w-BN in P63mc | revPBE+D3(BJ) | arithmetic mean of the Voigt and Reuss shear moduli: 404.4 GPa | Young's modulus E in the Hill approximation: 898.8 GPa | c11: 970.9 GPa | c12: 130.6 GPa | c13: 48.48 GPa [expt.: BN (cubic, F-43m): shear modulus 409 GPa (isotropic average); BN (h-BN, P63/mmc): Young's modulus 84 GPa (ceramic, 298 K)]
ThZr2O6 in C2/m | PBEsol (remark: without LO-TO splitting) | highest Γ-point phonon frequency: 711 cm⁻¹